DFT results

Q: What does HSE06 on r2SCAN geometries give for a Zn atom (bonded to 5 O at 2.01 to 2.31 Å) in amorphous multicomponent oxide with In, Ga and Zn cations in a mole ratio of 3:1:2 (defect-free quenched configuration #2) (remark: such values missed their lab check; a learned potential made the glass)?
A: The ⁶⁷Zn quadrupole coupling C_Q (eQV_zz/h) is 22.3 MHz.

Task: estimate the r2SCAN + Boltzmann transport result for Al-terminated L12 Al3Sc(100) with 8.2 O atoms per nm², deposited at random and annealed (2-sample average, 134 Å² lateral cell) (remark: this method missed its lab check on pure metals).
Answer: non-specularity 1 − p of electron scattering (0 if specular) 0.750 and slope of film resistivity versus inverse thickness per surface, thick-film limit 20.11 μΩ cm nm